Simulation summary

Calculations on Hf at the Zr position complexed with Ge at the Zr position in monoclinic zirconia (charge -1, spin 1/2, about C1 symmetry, nucleus: Zr with 7 O at 2.04 to 2.28 Å, 3.65 Å from the atom with the most spin) with DD-PBE0 on HSE06 geometries (remark: this charge is never the stable one; the isotropic part lacks core polarization) yield an axial ⁹¹Zr hyperfine coupling b (A∥ = a + 2b) of -1.46 MHz.